DFT results

[r²SCAN + T-matrix and Boltzmann transport] cubic diamond (carbon), H at a substitutional site (H_C), 1E20 defects/cm3 of charge +1, H relaxes away from the ideal site, phonon scattering by carriers not included (remark: this method missed its lab check on dopants that give free carriers): defect contribution to the mean phonon scattering rate at 4 THz = 0.56 ns⁻¹, defect contribution to the mean phonon scattering rate at 6 THz = 3.1 ns⁻¹, defect contribution to the mean phonon scattering rate at 8 THz = 12 ns⁻¹, defect contribution to the mean phonon scattering rate at 12 THz = 95 ns⁻¹, defect contribution to the mean phonon scattering rate at 16 THz = 190 ns⁻¹, defect contribution to the mean phonon scattering rate at 24 THz = 130 ns⁻¹
[r²SCAN+rVV10] a free-standing (111) film of 4 cation layers cut from cubic P-43m ZrO2, bare, held to its symmetry (remark: not checked against measurements; keeps its phase only while its symmetry is held): CN_eff (cation layer 1 from the higher-E_vac side) = 6.5, CN_eff (cation layer 2 from the higher-E_vac side) = 7.4, CN_eff (cation layer 3 from the higher-E_vac side) = 7.4, CN_eff (cation layer 4 from the higher-E_vac side) = 6.4
[HSE06 ΔSCF on r²SCAN+rVV10 geometries] α-cristobalite SiO2(101) surface with 4.9 single silanol groups per nm², C atom (in C8H21HfO4; bonded to 3 H and C; C-C 1.51 Å; one of 2 alike) of reacted Hf(OEt)4 (turned into C8H21HfO4 (with H from the slab, on O)), 0.61 nm⁻² coverage (remark: not checked against measurements; other products may be lower): core-level C 1s binding-energy shift (relative to C bonded to 3 H and C in gaseous Hf(OEt)4) = -0.01 eV
[harmonic transition-state theory on r²SCAN+rVV10//rev-vdW-DF2] H-transfer step from adsorbed Si2H6 to the Mo(111) surface, Si2H6* → SiH3SiH2* + H* (remark: the same calculation in rev-vdW-DF2 missed its lab check on barriers; it probably has a faster way to split): base-10 logarithm of the forward reaction rate constant in s⁻¹ at 200 °C = 12.5, base-10 logarithm of the forward reaction rate constant in s⁻¹ at 300 °C = 12.6, base-10 logarithm of the forward reaction rate constant in s⁻¹ at 400 °C = 12.7, log10 of the reverse rate coefficient in s⁻¹ per surface site at 300 °C, for unit coverages of the reacting species = -3.3, log10 of the reaction probability per gas-surface collision at 300 °C = 0.0
[r2SCAN] amorphous In-Ga-Zn oxide (In:Ga:Zn = 10:1:1), O atom (bonded to 3 In and 1 Zn; 3.31 Å from the defect) at an O vacancy (charge +2; the missing O was bonded to 4 In; nearest metals In at 2.1 Å, In at 2.4 Å, In at 2.6 Å, In at 2.6 Å and Zn at 3.4 Å) (remark: not checked against measurements; a learned potential made the glass; without the cell's charged background, about 0.2 eV higher per unit of positive charge; with the core hole its sign may differ): initial-state ΔBE(O 1s) vs. the O mean in the defect-free film = 0.46 eV, initial-state O 1s core-level binding energy shift relative to the same atom in the defect-free structure = -0.07 eV
[transition-state theory on optB88-vdW//r²SCAN+rVV10] amorphous Al2O3 surface bearing 7.2 OH groups per nm², reaction [C6H5S]* + MoO2Cl2 → Cl* + [C6H5S]MoO2Cl at a full inhibitor layer of benzenethiol (bound by PhSH + OH* → C6H5S* + H2O; 2.7 per nm²), less one molecule per cell,, 1.11 nm² surface unit cell, gas-phase pressure of 10 Pa (remark: not checked against measurements; one patch of a glass that a learned potential made; the slab has a lower form; with estimated vibrations): Arrhenius desorption energy E_des of the gaseous product, T = 400 °C = 0.84 eV, log10 of the rate coefficient for desorption of the gaseous product in s⁻¹ at 400 °C = 12.0
[PBEsol] wurtzite-structure AlN with 4.17% of its cation sites occupied by B, (0001)-oriented film at +2% biaxial strain, single Al46B2N48 special quasirandom structure (remark: not checked against measurements): basal-plane static dielectric constant at fixed strain = 8.89, c-axis static dielectric constant, strain-clamped = 10.40
[r²SCAN+rVV10] bare Ir(111), N atom (in C4H10NSi; bonded to 2 C and Si) of reacted SiH3(NEt2) (split into C4H10NSi (on Ir) and 3 × H (on Ir)), coverage 0.98 per nm² (remark: other products may be lower): d_min(N–C) = 1.46 Å, max. N-C bond distance = 1.47 Å, N–Si bond length = 1.69 Å, vertical distance above the highest heavy atom of the adsorbate-free surface = 3.5 Å
[HSE06] wurtzite-structure Ga0.75Sc0.25N with 16.7% of its cation sites occupied by Y, cell and ions relaxed to zero stress, one Ga28Sc12Y8N48 SQS cell, single ferroelectric domain (remark: not checked against measurements): elastic stiffness coefficient c11 (Voigt notation) = 252 GPa, elastic stiffness coefficient c12 (Voigt notation) = 135 GPa, elastic stiffness coefficient c13 (Voigt notation) = 120 GPa, elastic stiffness coefficient c33 (Voigt notation) = 188 GPa, elastic stiffness coefficient c44 (Voigt notation) = 76 GPa
[rev-vdW-DF2//r²SCAN+rVV10] bare W(110), reaction [C2H6N]* + Hf(MeCp)2Me(OMe) → Me* + [C2H6N]Hf(MeCp)2(OMe) (Hf(MeCp)2Me(OMe) = methoxo(methyl)bis(methylcyclopentadienyl)hafnium) at a full inhibitor layer of bis(dimethylamino)dimethylsilane (bound by SiMe2(NMe2)2 → SiC4H12N* + C2H6N*; 1.3 per nm²), 1.48 nm² cell (remark: not checked against measurements; from a constrained structure, not a true saddle): ΔE‡ relative to the separated reactants = 2.09 eV, activation energy from the adsorbed state = 2.76 eV
[ωB97M-V/SMD//B3LYP-D4 with 12 explicit outer waters] substitution step from [Hf(OH)4(H2O)2] + H4SiO4 to [Hf(H3SiO4)(OH)3(H2O)2] + H2O in water, ligand, in any protonation state: silicate (remark: not checked against measurements, and ωB97M-V/SMD's mean absolute error on binding constants is 1.8 log units): logarithm of the equilibrium constant (log_10 K) at 25 °C = 4.1, ΔrG° at 25 °C = -23.3 kJ/mol
[LDA] polar orthorhombic (Pca21) ZrO2 with La on 12.5% of the cation sites, Ce on 6.25% of the cation sites and compensating vacancies on 3.12% of the O sites, stress-free, one quasi-random Zr26La4Ce2O62 cell (remark: not checked against measurements; the polar phase is strongly distorted): ε∞ (mean) = 5.55
[HISS + transition-state theory with r²SCAN prefactors] an O vacancy in amorphous Ga-Zn oxide (Ga:Zn = 1:2), 156-atom sample no. 4 (remark: a learned potential made the glass; not checked against measurements; the highest saddle's energy is only estimated): log10 of the defect diffusion coefficient in cm²/s at 100 °C, with the Fermi level at the CBM and trapping at charge 0 = -37.2, log10 of the defect diffusion coefficient in cm²/s at 200 °C, with the Fermi level at the CBM and trapping at charge 0 = -29.3, log10 of the defect diffusion coefficient in cm²/s at 300 °C, with the Fermi level at the CBM and trapping at charge 0 = -24.2, log10 of the defect diffusion coefficient in cm²/s at 400 °C, with the Fermi level at the CBM and trapping at charge 0 = -20.6
[HSE06-D3(BJ)//r²SCAN+rVV10] monoclinic HfO2(-111) chlorinated to 2.3 Cl/nm² at terminal sites and 6.9 Cl/nm² at bridging sites, HfCl4 adsorbed, A = 1.31 nm² per cell (remark: not checked against measurements; includes the strain of a crowded layer): adsorption energy for molecular (undissociated) adsorption, negative if favorable = -0.78 eV
[r²SCAN-D4//ωB97X-D3(BJ)] the gas-phase silylation SiHCl3 + Si2Cl6 → SiHCl2SiCl3 + SiCl4 (remark: not checked against measurements): ΔHr(T = 298 K) = 8.4 kJ/mol
[HSE06-D3//r²SCAN+rVV10] NF3 on unpassivated AlN(10-10), undissociated, 1.08 molecules/nm² (remark: not checked against measurements; at best metastable, as a reacted form is lower in r2SCAN+rVV10): binding energy to the surface (negative if bound) = -0.47 eV